Calculated properties

| Formula | Theory | Remark | Result |
|---|---|---|---|
| YMg(100) deposited on B6O(10-11), coincidence cell 2 | r²SCAN+rVV10 | this method failed a lab check: work of separation | work of separation 4.04 J/m² |
| Bi(0001) on AlF3(11−20) (rhombohedral trifluoride structure) | r²SCAN+rVV10 with HSE06 band edges | - | electron barrier 1.71 eV |
| ZrS2/MoSSe bilayer | HSE06 with r²SCAN's spin-orbit shift | - | computed lower sheet's gap 1.94 eV; computed upper sheet's gap 1.98 eV |
| Fm-3m GeTe(100) on Pbca PdSe2(001) | r²SCAN+rVV10 with HSE06 band edges | - | valence offset (film less substrate) 0.280 eV |